With r²SCAN+rVV10, we obtain for W3Mn [Cmmm] a formation energy from the elements of 0.09 eV per atom.